First-principles data

* Zr4CoGa(101) surface (No. 124), d_slab = 4.1 Å: r2SCAN meta-GGA density of states within about 0.2 eV of the Fermi level 1.103 states/eV per atom
* YSi2, (10-11) film, about 8 Å thick: rev-vdW-DF2 (remark: doubtful) density of states within about 0.2 eV of the Fermi level 0.342 states/eV per atom
* Hf3Se (I-4), (100) surface, 10.8 Å film: r2SCAN meta-GGA density of states within about 0.2 eV of the Fermi level 0.825 states/eV per atom
* Y2Rh2Au(100) surface (No. 127), d_slab = 3.6 Å: WC (remark: doubtful) density of states within about 0.2 eV of the Fermi level 0.637 states/eV per atom
* TaRhCoZn(110) surface (No. 216), d_slab = 8.5 Å: DFT-LDA density of states within about 0.2 eV of the Fermi level 0.628 states/eV per atom, largest spin moment on one atom 0.000 μB
* Sr2NiCuP2 (No. 187): DFT (PBEsol) density of states within about 0.2 eV of the Fermi level 0.394 states/eV per atom, shear modulus (Hill average) 48.51 GPa, Young's modulus (Hill average) 121.3 GPa, elastic constant C11 169.9 GPa, elastic constant C12 62.73 GPa, elastic constant C13 39.45 GPa
* Ti4IrRh (P4/mmm), (101) surface, 8.7 Å film: DFT-LDA density of states within about 0.2 eV of the Fermi level 0.903 states/eV per atom
* Ru2CuAl3, (010) film, about 12 Å thick ({110} on the underlying cubic axes), with Ir for the outermost Ru: HISS density of states within about 0.2 eV of the Fermi level 0.251 states/eV per atom